Simulation summary

* Mn11GaGe11O33(BO3) (space group P1): r2SCANh formation energy per atom -1.97 eV atom⁻¹
* ZnBeS2 (zinc beryllium sulfide) (space group #8): r2SCAN formation energy per atom -1.08 eV atom⁻¹